crystal & space group & system & functional & surface formation energy [J/m2] \\
\hline
ScPd2Tl intermetallic & Fm-3m & (111) facet & r²SCAN+rVV10 & 1.56 \\
thorium(IV) selenide & Fm-3m & (110) facet & r²SCAN+rVV10 & 0.74 \\
Ba2Pd3Tl intermetallic & R-3m & (11-20) facet, alternative termination & DFT-r2SCAN & 0.63 \\
Ca2Ir & I4/mcm & (110) surface & DFT-PBE & 0.77 \\